DFT results

formula; symmetry; system; theory; remark; result
ZnInGaO₄; R3m; B-on-O substitution, on the 3a site with 3 Ga neighbours at a mean 1.91 Å, in the growth that favours it most, with chemical potentials relative to the elements of -2.19 eV for B and -3.07 eV for O; r²SCAN with HSE06 band edges; "a lower state may be missing; not checked against measurements"; "formation energy E_f of the defect with charge +3 for a Fermi level at the top of the valence band -3.49 eV; E_form (E_F at midgap) 1.05 eV"
amorphous SiO₂ surface with an OH density of 4.1 nm⁻²; -; "reaction C5H13O3Si* + H* → C5H14O3Si at a full inhibitor layer of trimethoxy(propyl)silane (bound by Si(nPr)(OMe)3 + H* → SiC5H13O2* + CH4O; 2.8 per nm²), 1.45 nm² cell"; transition-state theory on rev-vdW-DF2//r²SCAN+rVV10; "r2SCAN+rVV10 missed its lab check on layers' densities and losses; a higher saddle may lie on the way; one patch of a glass that a learned potential made; the slab has a lower form; with estimated vibrations"; log10 of the forward reaction rate constant in s⁻¹, T = 250 °C -18.8